First-principles data

r²SCAN run on CsBeUN3 [P21/m] finished: first-neighbor distance r(Be–N) = 1.67 Å, first-neighbor distance r(U–N) = 2.11 Å, first-neighbor distance r(Cs–N) = 3.20 Å
r2SCAN+U+rVV10 run on K3Mn2GeCl9 [#164] finished: first-neighbor distance r(Mn–Cl) = 2.50 Å, first-neighbor distance r(Ge–Cl) = 2.59 Å, first-neighbor distance r(K–Cl) = 3.56 Å
r²SCAN run on HfZrTiNi2Pd2As4 [#6] finished: first-neighbor distance r(Ni–As) = 2.35 Å, first-neighbor distance r(Pd–As) = 2.51 Å, first-neighbor distance r(Ti–As) = 2.56 Å, first-neighbor distance r(Hf–As) = 2.74 Å, first-neighbor distance r(Zr–As) = 2.75 Å
r²SCAN run on YPdSb2 [#129] finished: first-neighbor distance r(Pd–Sb) = 2.69 Å, Sb–Sb nearest-neighbor distance = 3.13 Å, first-neighbor distance r(Y–Sb) = 3.25 Å
r2SCAN+rVV10 run on Ba2ErInS5 [#36] finished: first-neighbor distance r(In–S) = 2.40 Å, first-neighbor distance r(Er–S) = 2.60 Å, first-neighbor distance r(Ba–S) = 3.14 Å
r²SCAN run on YFeB4 [#55] finished: B–B nearest-neighbor distance = 1.70 Å, first-neighbor distance r(Fe–B) = 2.24 Å, first-neighbor distance r(Y–B) = 2.58 Å
r²SCAN run on MgMn3Rh4 [#47] finished: first-neighbor distance r(Mn–Rh) = 2.61 Å, first-neighbor distance r(Mg–Rh) = 2.63 Å
r²SCAN run on CaNi4B [#191] finished: first-neighbor distance r(Ni–B) = 2.00 Å, Ni–Ni nearest-neighbor distance = 2.46 Å, first-neighbor distance r(Ca–Ni) = 2.86 Å
r²SCAN run on Zr2Pd3Zn [#99] finished: first-neighbor distance r(Pd–Zn) = 2.75 Å, first-neighbor distance r(Zr–Pd) = 2.75 Å
r²SCAN run on Sr2NiIr3Sn4 [#115] finished: first-neighbor distance r(Ir–Sn) = 2.61 Å, first-neighbor distance r(Ni–Sn) = 2.61 Å, first-neighbor distance r(Sr–Ni) = 3.45 Å
r2SCAN+rVV10 run on Rb5GaCl6 [#12] finished: first-neighbor distance r(Ga–Cl) = 3.11 Å, first-neighbor distance r(Rb–Cl) = 3.22 Å
r2SCAN+rVV10 run on RbCeZnTe3 [#63] finished: first-neighbor distance r(Zn–Te) = 2.64 Å, first-neighbor distance r(Ce–Te) = 3.17 Å, first-neighbor distance r(Rb–Te) = 3.65 Å
r²SCAN run on NaLa4AuO8 [#65] finished: first-neighbor distance r(Au–O) = 1.99 Å, first-neighbor distance r(Na–O) = 2.15 Å, first-neighbor distance r(La–O) = 2.41 Å
r2SCAN+U run on Na2CdNiF6 [#14] finished: first-neighbor distance r(Ni–F) = 2.00 Å, first-neighbor distance r(Cd–F) = 2.20 Å, first-neighbor distance r(Na–F) = 2.27 Å
r2SCAN+U run on KLiMn(CO3)(PO4) [#4] finished: first-neighbor distance r(C–O) = 1.26 Å, first-neighbor distance r(P–O) = 1.51 Å, first-neighbor distance r(Li–O) = 1.86 Å, first-neighbor distance r(Mn–O) = 1.89 Å, first-neighbor distance r(K–O) = 2.67 Å
r²SCAN run on Pb4Eu3BiO14 [#166] finished: first-neighbor distance r(Pb–O) = 2.16 Å, first-neighbor distance r(Eu–O) = 2.33 Å, first-neighbor distance r(Bi–O) = 2.38 Å
r2SCAN+U+rVV10 run on RbMgMnCl5 [#15] finished: first-neighbor distance r(Mn–Cl) = 2.36 Å, first-neighbor distance r(Mg–Cl) = 2.41 Å, first-neighbor distance r(Rb–Cl) = 3.18 Å
r²SCAN run on PtZnGe [#129] finished: Zn–Zn nearest-neighbor distance = 2.52 Å, first-neighbor distance r(Pt–Ge) = 2.60 Å
r²SCAN run on Mg2Ir3PtSn4 [#115] finished: first-neighbor distance r(Ir–Sn) = 2.59 Å, first-neighbor distance r(Pt–Sn) = 2.64 Å, first-neighbor distance r(Mg–Ir) = 3.10 Å
r²SCAN run on BaMg2Zn2Sn2 [R-3m] finished: Zn–Zn nearest-neighbor distance = 2.61 Å, first-neighbor distance r(Mg–Zn) = 2.77 Å, first-neighbor distance r(Zn–Sn) = 2.88 Å, first-neighbor distance r(Ba–Sn) = 3.56 Å
r²SCAN run on Y3TaO7 [#1] finished: first-neighbor distance r(Ta–O) = 1.84 Å, first-neighbor distance r(Y–O) = 2.12 Å
r2SCAN+rVV10 run on In2UTe3 [#12] finished: first-neighbor distance r(U–Te) = 3.08 Å, first-neighbor distance r(In–Te) = 3.22 Å
r2SCAN+U+rVV10 run on CsTlV2Br8 [R-3] finished: first-neighbor distance r(V–Br) = 2.38 Å, first-neighbor distance r(Tl–Br) = 3.29 Å, first-neighbor distance r(Cs–Br) = 3.74 Å
r2SCAN+rVV10 run on Rb4ScU3S8 [R-3m] finished: first-neighbor distance r(Sc–S) = 2.68 Å, first-neighbor distance r(U–S) = 2.80 Å, first-neighbor distance r(Rb–S) = 3.27 Å